Crystal  Case  Method  Remark  Co-adsorption energy of both molecules before reaction (negative if bound) [eV]  Reaction energy (from the separated reactants to the separated products) [eV]  Reaction energy (from the separated reactants to the adsorbed products, before desorption) [eV]  Desorption energy of both gaseous products [eV]
Si(100)-(2×1), with one H on each dimer atom  etch step (*Si)SiF3 + HF(g) + HF(g) → *SiH + HF(g) + SiF4(g) (HF breaking the last Si-Si back bond, with a second HF as the proton's relay; once the site has reacted with 2 HF), 1.18 nm² cell  r²SCAN+rVV10  not checked against measurements  -0.73  -1.50  -2.04  0.54